Relaxed structures from a DFT study of interstitial Pt in MgZn7Se8 (F-43m)

They can include metastable forms and reference structures, such as a clean host or a free molecule. Learned potentials proposed many of the starting structures, and made any amorphous part.

A periodic cell (Mg4PtSe32Zn28), relaxed in r2SCAN with forces of up to 0.14 eV/Å left:
65
Lattice="0 11.4043 0 -11.4043 0 0 0 0 11.4043" pbc="T T T"
Se -9.766 1.297 1.299
Se -4.297 1.431 1.383
Se -7.186 4.24 1.428
Se -1.482 4.411 1.358
Se -9.96 7.139 1.389
Se -4.288 7.153 1.403
Se -1.475 9.827 1.401
Se -7.101 9.949 1.4
Pt -0.393 0.982 2.616
Zn -2.875 11.36 2.748
Zn -5.725 2.836 2.816
Zn -8.519 5.751 2.809
Zn -2.892 5.774 2.825
Zn -11.389 8.523 2.84
Zn -5.712 8.523 2.821
Zn -11.395 3.281 2.871
Zn -8.516 11.33 2.867
Se -7.161 1.451 4.222
Se -4.315 4.317 4.219
Se -1.476 7.176 4.232
Se -4.271 9.909 4.184
Se -9.87 4.36 4.298
Se -7.125 7.137 4.259
Se -9.964 9.931 4.291
Se -1.75 1.197 4.602
Mg -5.667 0.003 5.664
Zn -8.543 2.819 5.695
Zn -2.966 2.987 5.742
Zn -5.73 5.71 5.686
Mg -0.015 5.764 5.716
Zn -8.529 8.539 5.713
Zn -2.878 8.575 5.686
Zn -11.391 11.353 5.729
Se -9.989 1.433 7.105
Se -7.129 4.269 7.109
Se -1.467 4.277 7.142
Se -4.299 7.133 7.101
Se -7.153 9.973 7.135
Se -4.281 1.484 7.171
Se -9.931 7.171 7.161
Se -1.436 9.934 7.153
Zn -2.863 0.008 8.52
Zn -0.029 2.846 8.517
Zn -8.551 5.697 8.521
Zn -2.885 5.707 8.529
Zn -0.006 8.53 8.545
Zn -5.728 8.559 8.524
Zn -8.579 11.396 8.53
Zn -5.735 2.839 8.567
Se -1.474 1.469 9.911
Se -4.247 4.235 9.925
Se -10.023 4.31 9.929
Se -1.451 7.127 9.932
Se -7.18 7.167 9.914
Se -9.967 9.936 9.908
Se -4.302 9.996 9.937
Se -7.165 1.427 9.959
Zn -8.577 2.931 11.31
Zn -2.917 8.514 11.324
Zn -5.732 0.006 11.375
Zn -2.838 2.845 11.4
Mg -5.731 5.686 11.357
Zn -0.011 5.766 11.364
Zn -8.558 8.582 11.369
Mg -0.058 11.38 11.373

A periodic cell (Mg4PtSe32Zn28, charge +3, net moment 1 μB), relaxed in r2SCAN:
65
Lattice="0 11.4043 0 -11.4043 0 0 0 0 11.4043" pbc="T T T"
Zn -8.641 2.839 0.028
Zn -11.366 5.686 0.012
Se -4.298 1.57 1.422
Se -1.404 4.282 1.429
Se -10.001 7.194 1.428
Se -6.985 9.978 1.425
Pt -4.305 9.959 1.421
Se -9.97 1.373 1.459
Se -7.237 4.242 1.463
Se -4.256 7.023 1.473
Se -1.668 9.925 1.474
Zn -11.369 2.843 2.832
Zn -8.648 5.681 2.847
Zn -8.557 0.039 2.918
Zn -2.807 0.292 2.942
Zn -5.808 2.938 2.915
Zn -2.812 5.597 2.934
Zn -5.828 8.271 2.936
Zn -0.025 8.505 2.929
Se -4.246 9.936 4.069
Se -9.967 4.223 4.248
Se -7.185 1.481 4.262
Se -1.37 1.497 4.344
Se -4.301 4.261 4.324
Se -1.473 7.127 4.261
Se -9.997 9.982 4.26
Se -7.232 7.051 4.351
Zn -8.589 2.856 5.731
Mg -11.399 5.678 5.725
Zn -2.812 8.508 5.709
Zn -8.602 8.571 5.745
Zn -11.401 11.387 5.74
Mg -5.742 11.393 5.653
Zn -2.885 2.834 5.774
Zn -5.728 5.68 5.759
Se -9.998 1.422 7.133
Se -7.15 4.268 7.138
Se -4.305 7.187 7.127
Se -1.468 9.983 7.138
Se -4.271 1.382 7.17
Se -1.484 4.241 7.158
Se -9.958 7.16 7.17
Se -7.154 9.948 7.165
Zn -5.712 2.844 8.514
Zn -0.002 2.876 8.53
Zn -8.59 5.675 8.548
Zn -2.881 5.69 8.503
Zn -11.38 8.579 8.535
Zn -8.596 11.387 8.529
Zn -2.822 0.04 8.595
Zn -5.793 8.51 8.573
Se -7.219 1.497 9.918
Se -1.456 1.494 9.938
Se -4.256 4.242 9.901
Se -7.191 7.129 9.946
Se -1.36 7.055 9.898
Se -9.994 4.268 9.981
Se -9.953 9.956 9.975
Se -4.304 9.972 10.142
Zn -5.815 0.264 11.333
Zn -2.807 2.933 11.341
Zn -2.8 8.261 11.297
Mg -5.779 5.616 11.355
Zn -8.549 8.52 11.358
Mg -0.081 11.39 11.385

A periodic cell (Mg4PtSe32Zn28, charge +2, net moment 2 μB), relaxed in r2SCAN:
65
Lattice="0 11.4043 0 -11.4043 0 0 0 0 11.4043" pbc="T T T"
Zn -8.516 2.659 0.035
Zn -2.892 2.871 0.009
Zn -0.212 5.706 0.013
Zn -2.883 8.559 0.014
Mg -0.006 11.389 0.005
Pt -9.136 5.185 0.508
Se -4.268 1.423 1.439
Se -9.927 7.296 1.45
Se -7.095 10.015 1.425
Se -9.963 1.425 1.489
Se -7.048 4.23 1.494
Se -1.467 4.257 1.459
Se -4.251 7.171 1.463
Se -1.468 9.932 1.462
Zn -2.893 5.705 2.845
Zn -5.673 8.588 2.843
Zn -2.83 -0.001 2.88
Zn -11.39 2.868 2.856
Zn -8.556 11.368 2.857
Zn -5.604 2.687 3.026
Zn -8.516 5.687 3.045
Zn -0.161 8.616 3.013
Se -4.229 9.957 4.248
Se -7.206 1.429 4.284
Se -1.415 1.446 4.275
Se -9.96 4.234 4.285
Se -4.27 4.276 4.294
Se -1.515 7.12 4.285
Se -7.093 7.172 4.29
Se -9.991 9.98 4.289
Mg -5.684 -0.001 5.715
Zn -0.032 0.011 5.713
Zn -2.837 2.835 5.723
Zn -8.554 2.869 5.738
Zn -5.674 5.722 5.71
Mg -0.005 5.707 5.73
Zn -8.549 8.586 5.714
Zn -2.868 8.573 5.728
Se -9.989 1.441 7.133
Se -7.093 4.291 7.101
Se -4.269 7.142 7.132
Se -9.95 7.199 7.134
Se -1.429 9.989 7.134
Se -4.237 1.468 7.166
Se -1.474 4.259 7.184
Se -7.155 9.963 7.156
Zn -8.478 5.793 8.441
Zn -8.549 0.01 8.524
Zn -0.158 2.719 8.501
Zn -5.676 2.879 8.537
Zn -11.384 8.584 8.54
Zn -5.679 8.588 8.527
Zn -2.879 11.389 8.55
Zn -2.881 5.713 8.563
Se -9.926 4.28 9.802
Se -4.248 4.257 9.948
Se -7.144 7.213 9.908
Se -9.94 9.984 9.923
Se -7.093 1.423 9.95
Se -1.513 1.434 9.991
Se -1.433 7.165 9.961
Se -4.273 9.98 9.98
Zn -8.488 8.662 11.342
Zn -5.671 0.003 11.402
Mg -5.686 5.759 11.36

A periodic cell (Mg4PtSe32Zn28, charge +2, net moment 2 μB), relaxed in r2SCAN with forces of up to 0.14 eV/Å left:
65
Lattice="0 11.4043 0 -11.4043 0 0 0 0 11.4043" pbc="T T T"
Pt -6.228 8.127 0.557
Se -4.254 1.423 1.414
Se -1.441 4.243 1.413
Se -10.027 7.074 1.444
Se -4.121 7.119 1.369
Se -1.448 9.927 1.435
Se -7.157 10.188 1.4
Se -9.972 1.435 1.458
Se -7.198 4.174 1.474
Zn -5.723 2.794 2.832
Zn -8.565 5.664 2.84
Zn -0.04 8.526 2.838
Zn -2.836 11.385 2.815
Zn -0.024 2.826 2.87
Zn -8.738 0.073 3.03
Zn -2.807 5.527 2.974
Zn -5.696 8.468 3.051
Se -9.95 4.214 4.234
Se -1.487 7.132 4.221
Se -4.217 9.921 4.224
Se -7.168 1.436 4.257
Se -1.432 1.389 4.265
Se -4.327 4.213 4.297
Se -7.164 7.061 4.317
Se -10.02 9.903 4.312
Zn -8.586 2.826 5.709
Zn -2.835 2.817 5.698
Mg -11.397 5.686 5.684
Zn -5.707 5.669 5.736
Zn -8.551 8.521 5.736
Zn -2.841 8.52 5.708
Mg -5.686 11.382 5.69
Zn -0.029 11.377 5.711
Se -9.985 1.39 7.114
Se -4.229 1.437 7.136
Se -7.131 4.244 7.133
Se -1.441 4.219 7.13
Se -4.256 7.097 7.106
Se -7.15 9.931 7.136
Se -1.424 9.943 7.117
Se -9.93 7.125 7.18
Zn -2.814 0.009 8.513
Zn -5.685 2.816 8.52
Zn -0.011 2.815 8.522
Zn -8.673 5.537 8.507
Zn -2.82 5.675 8.512
Zn -0.005 8.522 8.528
Zn -5.628 8.592 8.47
Zn -8.528 11.396 8.519
Se -7.106 7.147 9.849
Se -7.139 1.442 9.934
Se -1.442 1.441 9.927
Se -4.199 4.199 9.888
Se -1.403 7.095 9.939
Se -9.938 9.933 9.9
Se -4.244 10.009 9.929
Se -10.016 4.222 10.005
Zn -5.648 0.093 11.313
Zn -2.77 8.593 11.298
Zn -8.57 2.802 11.402
Zn -2.836 2.814 11.377
Mg -5.712 5.483 11.383
Zn -0.037 5.671 11.398
Zn -8.752 8.505 11.402
Mg -11.402 11.381 11.38

A periodic cell (Mg4PtSe32Zn28, charge +1, net moment 1 μB), relaxed in r2SCAN:
65
Lattice="0 11.4043 0 -11.4043 0 0 0 0 11.4043" pbc="T T T"
Zn -5.709 0.031 0.033
Mg -0.013 0.022 0.015
Zn -8.546 2.839 0.032
Zn -2.869 2.855 0.031
Zn -11.272 5.596 0.047
Mg -5.713 5.709 0.031
Zn -8.525 8.558 0.037
Zn -2.909 8.59 0.055
Se -1.413 4.283 1.411
Se -9.966 7.138 1.428
Se -7.126 10.005 1.437
Se -4.28 1.441 1.453
Se -9.954 1.474 1.472
Se -7.179 4.254 1.479
Se -4.271 7.175 1.49
Se -1.469 9.967 1.46
Zn -8.545 0.029 2.841
Zn -2.848 5.696 2.818
Zn -0.011 8.573 2.821
Zn -2.831 0.032 2.854
Zn -11.388 2.886 2.856
Zn -5.731 2.851 2.854
Zn -8.569 5.694 2.879
Zn -5.734 8.57 2.856
Se -7.182 1.48 4.249
Se -4.245 4.256 4.247
Se -1.451 7.152 4.188
Se -9.941 9.96 4.241
Se -4.27 9.986 4.22
Se -1.407 1.46 4.263
Se -9.978 4.284 4.276
Se -7.112 7.129 4.287
Zn -2.963 8.465 5.532
Zn -11.244 0.107 5.564
Zn -5.742 5.59 5.623
Mg -5.716 0.034 5.708
Zn -2.848 2.84 5.708
Zn -8.575 2.879 5.691
Zn -8.508 8.579 5.704
Mg -0.035 5.765 5.754
Se -1.496 10.29 6.999
Se -9.953 1.44 7.137
Se -7.125 4.263 7.125
Se -4.289 1.517 7.159
Se -1.448 4.219 7.166
Se -9.837 7.134 7.152
Se -4.367 7.086 7.175
Se -7.146 9.966 7.172
Pt -2.082 8.223 7.935
Zn -8.519 0.024 8.557
Zn -2.935 0.114 8.6
Zn -0.005 2.824 8.564
Zn -5.738 2.855 8.579
Zn -2.852 5.579 8.587
Zn -8.492 5.679 8.575
Zn -5.738 8.59 8.611
Zn -11.137 8.457 8.669
Se -7.132 1.435 10.003
Se -1.469 1.482 9.971
Se -9.938 4.244 9.952
Se -4.284 4.22 9.981
Se -7.163 7.168 9.975
Se -9.899 9.988 9.989
Se -4.296 10.024 10.004
Se -1.507 7.044 10.116

A periodic cell (Mg4PtSe32Zn28, charge +1, net moment 1 μB), relaxed in r2SCAN:
65
Lattice="0 11.4043 0 -11.4043 0 0 0 0 11.4043" pbc="T T T"
Se -9.898 1.411 1.409
Se -4.316 1.441 1.388
Se -7.178 4.248 1.438
Se -1.427 4.286 1.376
Se -10.004 7.137 1.414
Se -4.223 7.129 1.41
Se -1.461 9.919 1.394
Se -7.126 9.957 1.398
Zn -11.253 2.939 2.666
Zn -5.77 8.419 2.731
Zn -2.987 11.294 2.653
Zn -5.734 2.866 2.84
Zn -8.575 5.705 2.818
Zn -2.863 5.67 2.83
Zn -0.031 8.564 2.848
Zn -8.515 11.382 2.848
Se -7.15 1.449 4.227
Se -1.448 1.753 4.194
Se -9.927 4.235 4.221
Se -4.326 4.31 4.25
Se -7.138 7.106 4.248
Se -1.461 7.127 4.21
Se -9.938 9.947 4.243
Se -4.347 9.854 4.258
Pt -2.182 11.109 5.047
Mg -5.69 0.028 5.718
Zn -8.543 2.829 5.675
Zn -2.929 2.97 5.748
Mg -11.401 5.683 5.674
Zn -5.74 5.693 5.695
Zn -2.879 8.411 5.685
Zn -8.513 8.552 5.672
Zn -11.215 11.279 5.815
Se -9.974 1.442 7.139
Se -7.15 4.265 7.107
Se -9.909 7.14 7.103
Se -4.325 7.097 7.136
Se -7.155 9.948 7.137
Se -4.264 1.508 7.18
Se -1.46 4.279 7.172
Se -1.518 9.892 7.222
Zn -8.563 5.674 8.538
Zn -5.735 8.55 8.546
Zn -8.529 11.396 8.53
Zn -2.915 0.028 8.591
Zn -5.738 2.873 8.562
Zn -0.033 2.862 8.556
Zn -2.882 5.697 8.554
Zn -11.298 8.428 8.586
Se -1.47 1.458 9.934
Se -4.255 4.24 9.939
Se -1.438 7.126 9.946
Se -7.186 7.153 9.924
Se -9.939 9.945 9.906
Se -7.142 1.428 9.96
Se -9.991 4.274 9.965
Se -4.315 9.973 9.975
Zn -2.861 2.849 11.376
Zn -8.549 2.859 11.373
Mg -5.724 5.694 11.374
Zn -0.006 5.719 11.373
Zn -8.578 8.53 11.384
Zn -2.868 8.546 11.354
Zn -5.738 11.4 11.376
Mg -0.003 11.396 11.363

A periodic cell (Mg4PtSe32Zn28), relaxed in r2SCAN with forces of up to 0.10 eV/Å left:
65
Lattice="0 11.4043 0 -11.4043 0 0 0 0 11.4043" pbc="T T T"
Zn -8.646 8.615 0.037
Se -9.943 1.438 1.434
Se -4.25 1.381 1.374
Se -7.152 4.207 1.398
Se -1.402 4.241 1.379
Se -10.011 7.119 1.401
Se -4.217 7.145 1.402
Se -1.446 9.934 1.43
Se -7.137 9.989 1.394
Zn -5.714 2.777 2.746
Zn -8.566 5.673 2.739
Zn -5.695 8.544 2.745
Zn -0.006 2.818 2.815
Zn -2.812 5.692 2.757
Zn -0.012 8.533 2.828
Zn -8.568 11.374 2.829
Zn -2.835 11.384 2.817
Se -4.19 4.161 4.115
Se -7.16 7.138 4.104
Se -7.155 1.437 4.189
Se -1.408 1.393 4.246
Se -9.965 4.26 4.165
Se -1.464 7.134 4.201
Se -9.968 9.936 4.247
Se -4.268 9.941 4.175
Zn -5.676 5.599 5.244
Zn -8.638 2.798 5.548
Zn -2.821 8.608 5.58
Zn -2.819 2.81 5.694
Mg -11.401 5.695 5.678
Zn -8.52 8.495 5.676
Zn -11.384 11.368 5.671
Mg -5.704 11.392 5.677
Se -9.977 1.397 7.079
Se -4.23 1.435 7.131
Se -1.44 4.221 7.129
Se -9.949 7.157 7.135
Se -7.16 9.924 7.127
Se -1.416 9.972 7.08
Se -7.359 3.977 7.285
Se -4.026 7.298 7.269
Pt -6.073 6.017 7.533
Zn -11.377 2.835 8.519
Zn -0.019 8.537 8.515
Zn -8.543 11.389 8.515
Zn -2.853 11.367 8.523
Zn -5.675 2.775 8.582
Zn -2.78 5.665 8.582
Zn -8.565 5.755 8.579
Zn -5.773 8.52 8.574
Se -1.443 1.435 9.892
Se -4.203 4.197 9.933
Se -9.965 9.949 9.892
Se -7.126 1.361 9.987
Se -9.986 4.265 9.972
Se -1.375 7.116 9.989
Se -4.279 9.962 9.96
Se -7.214 7.185 10.07
Zn -8.561 2.817 11.361
Zn -2.823 2.806 11.374
Zn -11.39 5.67 11.386
Mg -5.674 5.667 11.364
Zn -2.829 8.548 11.363
Zn -5.688 11.364 11.378
Mg -0.001 11.4 11.372

A periodic cell (Mg4PtSe32Zn28), relaxed in r2SCAN with forces of up to 0.15 eV/Å left:
65
Lattice="0 11.4043 0 -11.4043 0 0 0 0 11.4043" pbc="T T T"
Zn -5.74 0.065 0.018
Zn -8.535 2.82 0.024
Zn -2.837 2.815 0.032
Zn -11.347 5.64 0.027
Zn -8.583 8.527 0.001
Zn -2.885 8.958 0.108
Se -7.166 10.007 1.401
Se -4.289 1.434 1.462
Se -9.929 1.459 1.486
Se -7.167 4.228 1.459
Se -1.391 4.232 1.453
Se -9.976 7.115 1.45
Se -1.393 10.053 1.556
Se -4.407 7.005 1.663
Zn -2.872 0.052 2.912
Zn -11.378 2.837 2.889
Zn -5.723 2.869 2.878
Zn -2.824 5.632 2.9
Zn -8.531 5.688 2.864
Zn -11.396 8.519 2.887
Zn -5.785 8.656 2.875
Zn -8.574 11.399 2.883
Se -4.242 9.944 4.248
Se -1.404 1.425 4.303
Se -7.174 1.458 4.254
Se -4.271 4.235 4.316
Se -9.941 4.259 4.263
Se -7.117 7.135 4.273
Se -1.461 7.148 4.259
Se -9.967 9.958 4.297
Zn -2.84 2.822 5.72
Zn -8.564 2.855 5.708
Zn -5.698 5.699 5.69
Mg -0.01 5.697 5.741
Zn -8.518 8.541 5.713
Zn -2.871 8.524 5.708
Zn -11.38 11.399 5.709
Mg -5.717 11.393 5.7
Se -9.974 1.425 7.132
Se -4.266 1.456 7.137
Se -7.141 4.297 7.119
Se -4.3 7.126 7.124
Se -9.922 7.176 7.14
Se -1.452 10.004 7.101
Se -1.484 4.212 7.159
Se -7.137 9.928 7.174
Zn -2.859 0.049 8.529
Zn -5.765 2.809 8.507
Zn -2.936 5.658 8.545
Zn -11.359 8.664 8.47
Zn -8.548 11.386 8.529
Zn -11.394 2.871 8.555
Zn -8.582 5.703 8.562
Zn -5.681 8.534 8.599
Se -1.097 6.903 9.7
Se -1.448 1.462 9.937
Se -7.182 7.161 9.946
Se -9.938 9.964 9.948
Se -7.157 1.417 9.964
Se -4.28 4.118 9.951
Se -9.922 4.221 9.992
Se -4.326 10.108 9.956
Pt -3.092 6.669 11.029
Mg -11.374 0.041 11.399
Mg -5.719 5.669 11.357

A periodic cell (Mg4PtSe32Zn28), relaxed in r2SCAN:
65
Lattice="0 11.4043 0 -11.4043 0 0 0 0 11.4043" pbc="T T T"
Mg -5.724 5.731 0.005
Mg -0.113 0.13 0.111
Se -4.44 1.336 1.441
Se -1.374 4.511 1.358
Se -9.956 7.13 1.407
Se -7.119 9.961 1.404
Se -9.855 1.462 1.464
Se -7.16 4.253 1.456
Se -4.262 7.182 1.455
Se -1.471 9.892 1.464
Pt -2.123 2.275 2.135
Zn -8.548 5.709 2.838
Zn -11.399 8.52 2.837
Zn -8.51 11.38 2.843
Zn -11.25 2.875 2.883
Zn -5.734 2.851 2.872
Zn -2.864 5.74 2.853
Zn -5.731 8.538 2.851
Zn -2.887 11.294 2.878
Se -9.93 9.931 4.242
Se -7.175 1.455 4.263
Se -9.916 4.276 4.287
Se -4.265 4.273 4.262
Se -7.129 7.112 4.28
Se -1.464 7.18 4.255
Se -4.284 9.903 4.278
Se -1.449 1.328 4.44
Zn -8.539 2.841 5.729
Zn -2.875 2.85 5.732
Zn -5.684 5.685 5.679
Mg -0.011 5.732 5.719
Zn -8.535 8.527 5.719
Zn -2.859 8.537 5.728
Zn -11.302 11.301 5.719
Mg -5.722 11.401 5.719
Se -9.962 1.41 7.118
Se -7.117 4.291 7.114
Se -4.287 7.113 7.125
Se -1.409 9.96 7.115
Se -4.267 1.455 7.173
Se -1.459 4.251 7.158
Se -9.95 7.185 7.183
Se -7.186 9.946 7.182
Zn -11.392 2.841 8.512
Zn -5.73 2.844 8.537
Zn -8.533 5.72 8.529
Zn -2.848 5.706 8.543
Zn -5.722 8.53 8.533
Zn -2.848 11.379 8.509
Zn -11.399 8.589 8.586
Zn -8.592 11.384 8.588
Se -1.469 1.461 9.855
Se -9.927 4.248 9.924
Se -4.29 4.274 9.916
Se -7.187 7.185 9.944
Se -4.248 9.934 9.929
Se -7.121 1.412 9.955
Se -1.414 7.128 9.95
Se -10.016 10.011 10.011
Zn -2.883 2.875 11.255
Zn -11.283 5.744 11.277
Zn -5.723 11.306 11.301
Zn -8.512 2.843 11.387
Zn -2.843 8.521 11.39
Zn -8.588 8.59 11.393

A periodic cell (Mg4PtSe32Zn28, charge +1, net moment 1 μB), relaxed in r2SCAN with forces of up to 0.16 eV/Å left:
65
Lattice="0 11.4043 0 -11.4043 0 0 0 0 11.4043" pbc="T T T"
Mg -0.049 0.072 0.046
Zn -8.517 2.847 0.002
Mg -5.72 5.735 0
Se -4.439 1.402 1.403
Se -1.405 4.45 1.406
Se -9.966 7.12 1.404
Se -1.431 9.885 1.425
Se -7.129 9.95 1.413
Se -9.883 1.449 1.459
Se -7.166 4.268 1.452
Se -4.259 7.187 1.456
Pt -2.213 2.305 2.211
Zn -8.53 5.732 2.841
Zn -11.389 8.517 2.84
Zn -2.832 11.248 2.822
Zn -8.515 11.387 2.844
Zn -5.764 2.887 2.886
Zn -2.892 5.772 2.89
Zn -5.713 8.553 2.862
Zn -11.218 2.798 2.959
Se -9.932 9.933 4.24
Se -7.183 1.463 4.258
Se -9.906 4.293 4.276
Se -4.282 4.284 4.279
Se -7.116 7.129 4.282
Se -1.458 7.187 4.256
Se -4.261 9.955 4.254
Se -1.402 1.405 4.437
Mg -5.716 0.021 5.712
Zn -8.549 2.848 5.732
Zn -5.709 5.689 5.698
Mg -0.003 5.737 5.718
Zn -8.527 8.533 5.718
Zn -2.874 8.549 5.704
Zn -11.293 11.247 5.75
Zn -2.888 2.886 5.761
Se -9.981 1.41 7.115
Se -7.129 4.283 7.125
Se -4.291 7.126 7.11
Se -1.42 9.945 7.122
Se -4.26 1.462 7.18
Se -1.455 4.269 7.163
Se -9.94 7.183 7.174
Se -7.168 9.957 7.164
Zn -5.734 2.849 8.544
Zn -0.007 2.849 8.517
Zn -8.538 5.719 8.532
Zn -2.847 5.732 8.525
Zn -5.723 8.534 8.524
Zn -2.848 11.382 8.512
Zn -11.383 8.572 8.579
Zn -8.574 11.38 8.568
Se -1.462 1.445 9.878
Se -9.934 4.238 9.932
Se -4.278 4.291 9.905
Se -7.177 7.18 9.936
Se -4.245 9.932 9.93
Se -7.118 1.408 9.975
Se -1.409 7.121 9.96
Se -9.983 9.992 9.983
Zn -2.964 2.788 11.214
Zn -11.284 5.738 11.278
Zn -5.752 11.248 11.29
Zn -2.846 8.516 11.383
Zn -8.581 8.567 11.38

A periodic cell (Mg4PtSe32Zn28, charge +1, net moment 1 μB), relaxed in r2SCAN with forces of up to 0.11 eV/Å left:
65
Lattice="0 11.4043 0 -11.4043 0 0 0 0 11.4043" pbc="T T T"
Se -4.297 1.42 1.25
Se -9.915 1.479 1.43
Se -7.148 4.297 1.421
Se -1.407 4.293 1.405
Se -9.975 7.131 1.395
Se -4.223 7.19 1.429
Se -7.167 9.941 1.441
Se -1.4 9.951 1.416
Zn -5.871 2.812 2.79
Zn -11.34 2.894 2.809
Zn -8.554 5.733 2.828
Zn -2.811 5.76 2.808
Zn -11.373 8.548 2.832
Zn -5.718 8.511 2.837
Zn -2.896 11.224 2.766
Zn -8.593 11.389 2.839
Pt -3.472 2.189 3.525
Se -7.232 1.449 4.236
Se -9.917 4.273 4.223
Se -1.431 7.184 4.222
Se -4.252 9.872 4.23
Se -1.255 1.446 4.315
Se -4.266 4.436 4.302
Se -7.143 7.133 4.273
Se -9.975 9.964 4.274
Mg -5.592 0.106 5.601
Zn -8.589 2.856 5.701
Mg -11.356 5.749 5.67
Zn -2.846 8.517 5.7
Zn -8.512 8.595 5.714
Zn -5.823 5.742 5.786
Zn -11.364 11.282 5.794
Zn -2.807 2.93 5.886
Se -9.984 1.42 7.122
Se -4.282 7.121 7.119
Se -9.911 7.197 7.146
Se -7.084 10.019 7.092
Se -4.224 1.482 7.216
Se -7.161 4.251 7.152
Se -1.383 4.316 7.191
Se -1.454 9.946 7.154
Zn -5.712 8.587 8.512
Zn -8.518 11.393 8.51
Zn -2.844 0.002 8.585
Zn -11.367 2.856 8.561
Zn -5.703 2.861 8.585
Zn -8.559 5.733 8.555
Zn -2.844 5.738 8.557
Zn -11.374 8.549 8.554
Se -1.432 1.475 9.922
Se -4.227 4.272 9.92
Se -7.145 7.191 9.913
Se -9.915 9.961 9.911
Se -7.132 1.427 9.972
Se -9.958 4.294 9.969
Se -1.409 7.149 9.965
Se -4.277 9.979 9.975
Zn -2.812 2.892 11.344
Mg -11.361 0.032 11.363
Zn -8.536 2.873 11.383
Zn -11.398 5.712 11.376
Mg -5.671 5.743 11.364
Zn -8.568 8.539 11.369
Zn -2.831 8.568 11.379
Zn -5.83 11.285 11.351

A periodic cell (Mg8PtSe64Zn56, charge +2, net moment 2 μB), relaxed in r2SCAN:
129
Lattice="-11.4043 0 11.4043 0 11.4043 11.4043 -11.4043 11.4043 0" pbc="T T T"
Zn -2.862 2.837 0.03
Zn -8.543 5.702 2.848
Zn -0.029 2.838 2.861
Zn -2.864 5.672 2.864
Zn -5.731 8.48 2.866
Zn -11.407 8.562 2.85
Zn -8.627 11.374 2.865
Se -4.288 4.258 4.287
Se -7.148 7.102 4.307
Se -10.005 9.957 4.305
Se -12.847 12.818 4.287
Zn -8.544 2.829 5.713
Mg -11.394 5.708 5.696
Zn -5.714 5.671 5.712
Zn -2.865 8.479 5.732
Zn -14.275 8.565 5.714
Zn -8.559 8.551 5.724
Zn -11.437 11.395 5.712
Zn -14.267 14.246 5.709
Zn -8.626 14.239 5.731
Mg -11.417 17.086 5.717
Se -7.149 4.256 7.147
Se -4.307 7.101 7.148
Se -12.85 9.959 7.149
Se -10.004 12.799 7.147
Se -9.955 7.154 7.176
Se -7.158 9.949 7.157
Se -15.662 12.848 7.166
Se -12.874 15.634 7.164
Zn -5.716 2.829 8.541
Zn -2.85 5.701 8.543
Zn -14.276 11.396 8.545
Zn -11.408 14.257 8.545
Zn -11.406 2.821 8.607
Zn -14.283 5.701 8.608
Zn -8.563 5.701 8.562
Zn -11.409 8.547 8.562
Zn -5.726 8.551 8.558
Zn -8.558 11.385 8.557
Zn -2.863 11.373 8.628
Zn -5.731 14.24 8.626
Zn -8.587 17.106 8.589
Zn -11.403 19.921 8.588
Se -12.859 12.842 9.926
Se -15.669 15.65 9.92
Se -9.99 4.269 9.99
Se -12.834 7.115 9.992
Se -7.177 7.153 9.954
Se -15.69 9.949 9.989
Se -9.953 9.931 9.952
Se -4.306 9.957 10.005
Se -18.557 12.814 9.988
Se -7.147 12.799 10.003
Se -9.986 15.663 9.986
Se -12.844 18.522 9.986
Zn -17.281 11.229 11.327
Zn -14.198 14.318 11.308
Zn -8.605 2.822 11.405
Zn -11.421 5.683 11.422
Mg -5.697 5.709 11.394
Zn -14.285 8.5 11.408
Zn -8.563 8.547 11.408
Zn -2.85 8.562 11.406
Mg -11.397 11.407 11.397
Zn -5.713 11.395 11.436
Zn -8.545 14.258 11.405
Zn -11.38 17.131 11.379
Mg -5.714 17.087 11.419
Zn -8.586 19.922 11.404
Mg -11.416 22.787 11.419
Se -15.686 12.827 12.701
Se -12.842 4.262 12.842
Se -9.991 7.115 12.835
Se -12.845 9.896 12.845
Se -7.15 9.96 12.849
Se -4.288 12.818 12.847
Se -18.613 15.667 12.842
Se -12.81 15.703 12.808
Se -9.986 18.523 12.845
Se -15.659 7.132 12.877
Se -18.584 9.921 12.88
Se -21.375 12.849 12.876
Se -9.925 12.843 12.857
Se -7.165 15.635 12.873
Se -15.671 18.588 12.858
Se -12.875 21.344 12.875
Zn -11.308 14.319 14.193
Zn -14.197 17.208 14.195
Zn -8.606 5.702 14.283
Zn -11.409 8.499 14.287
Zn -5.716 8.567 14.275
Zn -14.272 11.164 14.266
Zn -8.546 11.397 14.277
Zn -17.354 14.237 14.267
Zn -5.711 14.246 14.266
Zn -14.266 22.804 14.265
Pt -14.847 13.666 14.854
Se -12.876 7.13 15.661
Se -15.684 9.861 15.685
Se -9.989 9.95 15.692
Se -18.646 12.819 15.686
Se -12.696 12.826 15.683
Se -7.166 12.848 15.662
Se -21.373 15.63 15.656
Se -9.921 15.65 15.667
Se -15.688 15.813 15.684
Se -18.561 18.524 15.692
Se -12.859 18.586 15.671
Se -15.66 21.342 15.661
Mg -17.096 11.409 17.097
Mg -17.118 22.793 17.119
Zn -19.98 19.942 17.153
Zn -11.331 11.23 17.281
Zn -17.286 17.193 17.287
Zn -14.271 14.241 17.357
Se -12.878 9.92 18.586
Se -15.685 12.819 18.648
Se -9.988 12.814 18.557
Se -18.583 15.627 18.585
Se -12.842 15.667 18.614
Se -21.366 18.544 18.582
Se -15.691 18.524 18.563
Se -18.579 21.335 18.58
Zn -17.153 19.941 19.98
Zn -19.977 22.768 19.977
Se -12.874 12.848 21.378
Se -15.655 15.63 21.375
Se -18.58 18.543 21.368
Se -21.364 21.328 21.366
